Formula & System & Functional & Remark & Most-stable-site formation energy (charge -1, OH plus two adjacent trapped electrons) [eV] \\
\hline
a-In-Ge-O (In:Ge = 5:1) containing an H_i defect & 155-atom supercell, sample 2, E$_F$ at the CBM, referenced to ½H$_2$ & HSE06 (relaxed in HSE06) & a learned potential made the glass; not checked against measurements; includes a lasting rearrangement of the glass & 0.01 \\